formula  symmetry  system  theory  remark  result
LaIr4Ge6  I-42m, #121  -  DFT (r2SCAN)  -  computed energy band gap 0.00 eV
HfCoSi  P4/nmm, #129  (100) slab, 5.5 Å film  DFT (r2SCAN)  -  surface energy γ 2.68 J/m^2
TaNbC2  P-6m2, #187  Cr at the Nb position (Cr_Nb), 1 in 8  DFT (PBEsol)  doubtful  total spin moment per cell 0.345 μB
MgCd5Te6  P2, #3  neutral Mg-on-Cd antisite (Mg_Cd) (site 1 of 3), 24-atom cell, from the pure elements  hybrid DFT (HSE06)  doubtful: it includes the strain energy of another functional's geometry  defect formation energy -0.87 eV
Mg3ZnGa4  P-1, #2  neutral Zn-on-Ga antisite (Zn_Ga), 32-atom cell  DFT (r2SCAN)  -  N(E) within ~0.4 eV of EF 0.317 states/eV per atom
TaMo3Se7Te  P1, #1  As at the Se position (As_Se) (site 1 of 7), 1 in 14  rVV10  -  substitution energy E_sub 1.31 eV
Cd3SSe2  Cc, #9  (010) slab, 6.4 Å film  HISS  -  E_vac − E_VBM 6.49 eV
KAuBr3  C2/m  (100) surface, 10.8 Å film  hybrid DFT (HSE06)  -  E_vac − E_VBM 6.16 eV